Simulation summary

| crystal | symmetry | method | a [Å] | c [Å] | density ρ [g cm⁻³] | mean distance to the closest neighbouring atom [Å] |
|---|---|---|---|---|---|---|
| PbSnF2Cl2 | P4mm | r²SCAN | 4.062 | 7.279 | 6.012 | 2.672 |